Calculated properties

Compound	Space group	Theory	E_S − 2E_T [eV]	Triplet exciton energy E_T [eV]
C16H20B2N2	P-1	derived from the Bethe-Salpeter equation (on r2SCAN's bands) and from G0W0 with the Bethe-Salpeter equation (from r2SCAN)	-0.11	1.48